ion-pair production in the gas phase (e + NiCl2 → NiCl⁺ + Cl⁻ + e) by r²SCAN-D4//ωB97X-D3(BJ) (remark: not checked against measurements) → thermochemical threshold energy at 0 K 9.53 eV
unsupported (110) slab of rutile GeO2 (space group P42/mnm) containing 2 cation layers, unpassivated by one-shot HSE06 on r²SCAN+rVV10 orbitals and geometries (remark: this method missed its lab check; the k-mesh can miss a band edge) → ionisation energy (from the bulk band edge, mean of both faces) 9.14 eV
amorphous Al2O3 with 7.2×10¹⁴ OH/cm², reaction O-H* + MoO2Cl2 → O-MoO2Cl* + HCl at a full inhibitor layer of 1,2,4-triazole (bound by triazole + OH* → C2H2N3* + H2O; 2.7 per nm²), 1.11 nm² of surface per supercell by HSE06-D3(BJ)//r²SCAN+rVV10 (remark: not checked against measurements; from a constrained structure, not a true saddle; one patch of a glass that a learned potential made; the slab has a lower form) → transition-state energy (relative to the separated reactants) -0.35 eV, activation barrier (from the adsorbed state) 1.04 eV
gaseous PtF3, name: platinum trifluoride by binary-encounter-Bethe (BEB) theory on Hartree-Fock orbitals with an ωB97M-V threshold (remark: not checked against measurements; Hartree-Fock's electronic state may differ from DFT's) → total electron-impact ionization cross section at 15 eV 0.0717 Å², total electron-impact ionization cross section at 20 eV 0.874 Å², total electron-impact ionization cross section at 30 eV 3.17 Å², total electron-impact ionization cross section at 50 eV 5.65 Å², total electron-impact ionization cross section at 70 eV 6.70 Å², total electron-impact ionization cross section at 100 eV 7.22 Å²